Computed values

free-standing (011) slab of polar orthorhombic (Pca21) Hf₀.₅Zr₀.₅O₂ with 8 cation layers, polar axis c, Hf and Zr in alternate planes, with 1 × (O added as a peroxide) on each face per 37 Å² cell, faces named by its polarization as cut
functional: r²SCAN+rVV10
remark: not checked against measurements; the film left that phase as it relaxed, and what it became depends on the search
mean cation Bader charge in cation layer 7 (counted from the polarization's positive face): 2.65 e
mean cation Bader charge in cation layer 8 (counted from the polarization's positive face): 2.61 e